First-principles data

r²SCAN+rVV10 gives atomic O adsorbed on bare wurtzite ZnO(10-10) (coverage 0.75 per nm²) (remark: a bond of the surface opens) a shortest bond from adsorbate O to surface Zn of 1.86 Å and a shortest bond from adsorbate O to surface O of 1.50 Å.
r²SCAN+rVV10 gives O2/a-InGaZnO4, clean amorphous surface (coverage 0.86 per nm², intact) (remark: one small patch, and a learned potential made the glass) a shortest bond from adsorbate O to surface Zn of 2.38 Å and a largest change in O-O bond length on adsorption of 0.002 Å.